Calculated properties

Within HSE06 hybrid DFT, SnPb2ZnSeTe3 (space group No. 6) is found to have a mean electron mass of 0.21 m_e.

TaVPt6 (space group No. 65) (+2.4% biaxial strain in the (001) plane) was studied in PBEsol+DMFT, where its largest lasting moment of a d shell in the paramagnet equals 0.795 μB, its largest instantaneous moment of a d shell equals 2.042 μB and its mass enhancement of the quasiparticles equals 1.386.

Within WC, WPtRu (space group P4/nmm) (on the lattice of WPtCu) is found to have a density of states within about 0.2 eV of the Fermi level of 0.797 states/eV per atom.

Within HSE06 hybrid DFT, Ir3Cu (space group No. 47) is found to have a density of states within about 0.2 eV of the Fermi level of 0.643 states/eV per atom and a mean Fermi velocity of 5.282 10⁵ m/s.